Task: estimate the HSE result for a substitutional B impurity at the Hf site (B<sub>Hf</sub>) in monoclinic HfO<sub>2</sub> (net spin 1 μB at charge 0 and 0 μB at charge -1) (remark: it has rearranged away from the named sites; from an extrapolated curve; such values missed their lab check).
Answer: lattice relaxation energy in charge state 0, starting from the relaxed structure of charge state -1 1.14 eV and Huang–Rhys factor S for relaxation in charge state 0 from the geometry of charge state -1 34

Q: What does HISS give for Ga on N's site in wurtzite GaN [P63mc] (net spin 2 μB at charge +2 and 3 μB at charge +1) (remark: such values missed their lab check)?
A: The lattice relaxation energy in charge state +2, starting from the relaxed structure of charge state +1 is 0.73 eV, the Huang–Rhys factor S for relaxation in charge state +2 from the geometry of charge state +1 is 27, the effective phonon frequency ħΩ for charge state +2 in the +2/+1 configuration coordinate diagram is 23 meV, the lattice relaxation energy in charge state +1, starting from the relaxed structure of charge state +2 is 0.91 eV, the Huang–Rhys factor S for relaxation in charge state +1 from the geometry of charge state +2 is 26 and the effective phonon frequency ħΩ for charge state +1 in the +2/+1 configuration coordinate diagram is 31 meV.

Task: estimate the r²SCAN result for P on Si's site in β-Si3N4 [P63/m] (net spin 1 μB at charge 0 and 0 μB at charge -1, in a metastable form at charge 0) (remark: one charge is never the lowest (negative U); it has rearranged away from the named sites; such values missed their lab check).
Answer: lattice relaxation energy in charge state 0, starting from the relaxed structure of charge state -1 2.01 eV and lattice relaxation energy in charge state -1, starting from the relaxed structure of charge state 0 2.54 eV

Task: estimate the HSE result for the Ni-B pair (Ni<sub>i</sub>–B<sub>Si</sub>) in Si (net spin 1 μB at charge 0 and 0 μB at charge -1) (remark: such values missed their lab check).
Answer: lattice relaxation energy in charge state 0, starting from the relaxed structure of charge state -1 0.17 eV, Huang–Rhys factor S for relaxation in charge state 0 from the geometry of charge state -1 8.7, effective phonon frequency ħΩ for charge state 0 in the 0/-1 configuration coordinate diagram 19 meV, lattice relaxation energy in charge state -1, starting from the relaxed structure of charge state 0 0.12 eV, Huang–Rhys factor S for relaxation in charge state -1 from the geometry of charge state 0 6.8 and effective phonon frequency ħΩ for charge state -1 in the 0/-1 configuration coordinate diagram 18 meV

Task: estimate the HISS result for Hf on Si's site next to interstitial H in alpha-quartz SiO2 [P3221] (net spin 1 μB at charge 0 and 0 μB at charge -1, in a metastable form at charge 0) (remark: one charge is never the lowest (negative U); such values missed their lab check).
Answer: lattice relaxation energy in charge state 0, starting from the relaxed structure of charge state -1 2.34 eV and lattice relaxation energy in charge state -1, starting from the relaxed structure of charge state 0 3.32 eV

Q: What does DD-r2SCAN give for interstitial W in 4H-SiC [P63mc] (net spin 0 μB at charge +2 and 1 μB at charge +1) (remark: such values missed their lab check)?
A: The lattice relaxation energy in charge state +2, starting from the relaxed structure of charge state +1 is 0.43 eV, the Huang–Rhys factor S for relaxation in charge state +2 from the geometry of charge state +1 is 15, the effective phonon frequency ħΩ for charge state +2 in the +2/+1 configuration coordinate diagram is 24 meV, the lattice relaxation energy in charge state +1, starting from the relaxed structure of charge state +2 is 0.45 eV, the Huang–Rhys factor S for relaxation in charge state +1 from the geometry of charge state +2 is 13 and the effective phonon frequency ħΩ for charge state +1 in the +2/+1 configuration coordinate diagram is 30 meV.